First-principles data

When Sc2Pt3Ge2 (scandium platinum germanide) [Pbam] is calculated with r²SCAN, the elastic constant (C11) is 237 GPa, the elastic constant (C12) is 116 GPa, the elastic constant (C13) is 122 GPa, the elastic constant (C22) is 298 GPa, the elastic constant (C23) is 108 GPa and the elastic constant (C33) is 261 GPa.
We ran r²SCAN on the Ni-Zn-Ga compound Ni12Zn3Ga [P4/mmm] and found that its nearest neighbours (Ni–Ga) is 2.50 Å, its nearest neighbours (Ni–Ni) is 2.50 Å and its nearest neighbours (Ni–Zn) is 2.50 Å.
When BaSn2VF8 (barium tin vanadium fluoride) [P-1] is calculated with r2SCAN+U, the calculated band gap is 1.2 eV.
When Y6SnS5 (yttrium tin sulfide) [C2/m] is calculated with r²SCAN, the plasma frequency is 3.90 eV, the rms Fermi velocity is 6.11 ×10⁵ m/s, the resistivity times mean free path is 20.6 ×10⁻¹⁶ Ω m², the lowest plasma frequency is 3.69 eV, the highest plasma frequency is 4.23 eV and the resistivity times mean free path along best axis is 18.4 ×10⁻¹⁶ Ω m².
When ZrSnSe3S [Pmn2_1] is calculated with r2SCAN+rVV10, the absorption of a small sphere in water (400 to 700 nm) is 9.7 μm²/μm³ and the absorption of a small sphere in water (700 to 1350 nm) is 2.5 μm²/μm³.
We ran r²SCAN on SrFe12B6 (strontium iron boride) [R-3m] and found that its nearest neighbours (Fe–B) is 2.06 Å and its nearest neighbours (Sr–B) is 3.11 Å.
We ran r²SCAN on GdCuSb2 [P4/nmm] and found that its nearest neighbours (Cu–Sb) is 2.65 Å, its nearest neighbours (Sb–Sb) is 3.03 Å and its nearest neighbours (Gd–Sb) is 3.18 Å.
We ran r²SCAN on TlBiPa2O8 (thallium bismuth protactinium oxide) [I-4] and found that its volume is 14 Å³ per atom.
When niobium dioxychloride (NbO2Cl) [Pnma] is calculated with r2SCAN+rVV10, the hole density of states mass is 7.2 m_e, the effective density of valence states at 300 K is 4.8e+20 per cm³ and the distance to the next valence band is 0.00 eV.
When K2Mn2(P2O7)F2 [Pbcn] is calculated with r2SCAN+U shifted to the HSE06 gap, the onset of direct absorption at 1 per μm is 6.17 eV, the calculated onset above band gap is 1.29 eV, the onset of direct absorption at 10 per μm is 8.08 eV, the direct absorption at 589 nm is 0.00 per μm and the efficiency of an ideal solar cell 0.5 μm thick by direct absorption is 0.0 %.
When tantalum triselenide (TaSe3) [Pmmn] is calculated with r2SCAN+rVV10, the states at Fermi level with spin-orbit coupling is 0.35 per eV per atom.
We ran r2SCAN+rVV10 on C13H18N4O2S [P-1] and found that its formation energy is -0.1 eV per atom.
When BaTb2S4 [Pnma] is calculated with r2SCAN+rVV10 shifted to the HSE06 gap, the refractive index at long wavelengths is 2.35, the electronic permittivity is 5.54, the refractive index at 589 nm is 2.48, the birefringence at long wavelengths is 0.050, the birefringence at 589 nm is 0.064 and the onset of direct absorption at 1 per μm is 3.35 eV.
We ran r2SCAN+U on Ba2MgMo4O10(SeO3)4 [P1] and found that its volume is 15 Å³ per atom.
We ran r2SCAN+rVV10 on NaZn2AlSe4 (sodium zinc aluminum selenide) [I-42m] and found that its field gradient Vzz (Se) is -19.9 ×10²¹ V/m² and its field gradient's asymmetry (Se) is 0.05.
We ran r2SCAN + spin-orbit coupling on NbI2F2 [Immm] and found that its valence spin splitting is 0.00 meV, its valence spin splitting coefficient α is 0.00 eV Å, its conduction spin splitting is 0.00 meV and its conduction spin splitting coefficient α is 0.00 eV Å.
When CeNbGe3 [P63/mmc] is calculated with r²SCAN, the formation energy is -0.6 eV per atom.
We ran r²SCAN on GdYbAg2 [Fm-3m] and found that its nearest neighbours (Gd–Ag) is 3.15 Å and its nearest neighbours (Yb–Ag) is 3.15 Å.
We ran r²SCAN on Ca3Ni2Cu2Sb4 (calcium nickel copper antimonide) [P-3m1] and found that its electrons per atom (filled shells, Sb 5p) is 4.3 and its band centre from the Fermi level (filled shells, Sb 5p) is -2.93 eV.
When the Zr-Fe-Ag compound Zr6FeAg2 [P-62m] is calculated with r²SCAN, the states at the Fermi level is 0.96 per eV per atom.
When Cu3Ti(PO4)4 [Pm] is calculated with r²SCAN, the electron mass (along b) is 0.44 m_e, the electron mass (along [101]) is 4.2 m_e and the electron mass (at 25° from a) is 48 m_e.
When HfTi2Ta [P4/mmm] is calculated with r²SCAN, the mean Bader charge (Hf) is -0.01 e, the mean Bader charge (Ti) is 0.61 e and the mean Bader charge (Ta) is -1.20 e.
We ran r²SCAN on the Zr-Ni-Sn compound ZrNi15Sn4 [P4/mmm] and found that its bulk modulus is 187 GPa.
We ran r²SCAN on Gd2Co17 [R-3m] and found that its wavelength (dip in reflectance) is 560 nm and its reflectance (dip in reflectance) is 56 %.